Calculated properties

compound  symmetry  functional  formation energy [eV atom⁻¹]
Sb8SeS5Te6  Pm, No. 6  rev-vdW-DF2  -0.25